Crystal	Space group	System	Theory	Result
Co12CuPd3	P-6m2, #187	-	PET-OMat-S (machine-learned potential)	bulk modulus B0 175 GPa
LiVSi2O6 clinopyroxene	C2/c, #15	(110) surface plane, 12.5 Å film	rVV10	largest single-site spin moment (m_max) 1.856 μB
ZnYInGeN4	C2, #5	-	DFT (r2SCAN)	photon energy at which the absorption coefficient reaches 10 μm⁻¹ 3.059 eV; reflectance at 589 nm 23.12 %; real refractive index (589 nm) 2.849; absorption index k at 589 nm 0.093; real refractive index (193 nm) 2.132; absorption index k at 193 nm 1.649
Ca3Ag2Ge4	C2/m	-	DFT (r2SCAN)	volume 22.2 Å^3/atom